First-principles data

Fe2 K6 O5 (#8) by r²SCAN+U → elastic stiffness C44 8.1 GPa, elastic stiffness C55 10.6 GPa, elastic stiffness C66 16.2 GPa, elastic stiffness C15 6.8 GPa, elastic stiffness C25 -4.9 GPa, elastic stiffness C35 -0.7 GPa
LaRu2In2B (P4/mmm) by r2SCAN → elastic stiffness C11 287 GPa, elastic stiffness C12 74.9 GPa, elastic stiffness C13 66.6 GPa, elastic stiffness C33 205 GPa, elastic stiffness C44 71.9 GPa, elastic stiffness C66 94.3 GPa
B1 Ba1 Li1 S3 (#14) by r2SCAN → elastic stiffness C46 5.1 GPa
Sb2 Si2 Zr5 (#64) by r2SCAN → elastic stiffness C11 206 GPa, elastic stiffness C12 83.1 GPa, elastic stiffness C13 73.4 GPa, elastic stiffness C22 221 GPa, elastic stiffness C23 54.3 GPa, elastic stiffness C33 220 GPa
Bi1 Ge1 La4 N1 (#63) by r²SCAN+rVV10 → elastic stiffness C11 111 GPa, elastic stiffness C12 51.5 GPa, elastic stiffness C13 29.9 GPa, elastic stiffness C22 97.0 GPa, elastic stiffness C23 45.2 GPa, elastic stiffness C33 115 GPa
palladium metaarsenate (#162) by r2SCAN → elastic stiffness C11 376 GPa, elastic stiffness C12 159 GPa, elastic stiffness C13 87.0 GPa, elastic stiffness C33 194 GPa, elastic stiffness C44 69.4 GPa, elastic stiffness C15 17.0 GPa
yttrium fluorosulfide (#166) by r2SCAN → elastic stiffness C11 149 GPa, elastic stiffness C12 48.9 GPa, elastic stiffness C13 45.4 GPa, elastic stiffness C33 166 GPa, elastic stiffness C44 23.6 GPa, elastic stiffness C14 -9.8 GPa
TlCr3Se5 (C2/m) by r2SCAN → elastic stiffness C11 62.6 GPa, elastic stiffness C12 23.0 GPa, elastic stiffness C13 29.1 GPa, elastic stiffness C22 114 GPa, elastic stiffness C23 31.3 GPa, elastic stiffness C33 88.5 GPa